DFT results

With r2SCAN, we obtain for SrB2C2 in #127 a formation energy of -0.36 eV/atom.
Calculations on Ca3H2CO4 in #5 with r2SCAN yield a formation energy of -2.14 eV/atom.